{"compound": "α-Li2MnSnS4", "method": "r²SCAN", "3d orbital population per Mn atom (occupied states)": 5.3, "Mn 3d-band center vs. VBM (occupied states) [eV]": -2.12, "5s orbital population per Sn atom (occupied states)": 1.2, "Sn 5s-band center vs. VBM (occupied states) [eV]": -8.25, "5p orbital population per Sn atom (occupied states)": 2.0, "3p orbital population per S atom (occupied states)": 5.0}